Computed values

[r2SCAN] Zr3TiFe8 (space group R3m): rigidity modulus = 85.3 GPa, tensile modulus = 212 GPa, lateral contraction ratio ν = 0.24, crystal density = 7.32 g/cm3, bulk modulus = 138 GPa, universal elastic anisotropy index = 0.11
[r²SCAN+U+rVV10] beta-TiCl3: mean-field critical temperature = 818 K, Θ_CW = -919 K, total magnon bandwidth W_mag = 396 meV, maximum magnon velocity = 180 km s⁻¹
[r2SCAN] UNi2Ge2 (space group No. 139): DOS at the Fermi level (SOC included) = 0.58 per eV per atom
[r²SCAN+rVV10] Na2TlAgCl6 (space group R3): mean Bader charge on sodium atoms = 0.88 e, mean Bader charge on thallium atoms = 1.36 e, mean Bader charge on silver atoms = 0.67 e, mean Bader charge on chlorine atoms = -0.63 e